tetragonal (P42/nmc) Hf0.25Zr0.75O2 with Ba on 3.12% of the cation sites and compensating vacancies on 1.56% of the O sites, stress-free, one quasi-random Zr24Hf7BaO63 cell
functional: r2SCAN+rVV10
remark: the tetragonal cell is distorted, and is tetragonal only on average
Born effective charge Z* of Ba (average): 2.80 e
Born effective charge Z* of Zr (average): 5.41 e
Born effective charge Z* of Hf (average): 5.26 e
Born effective charge Z* of O (average): -2.69 e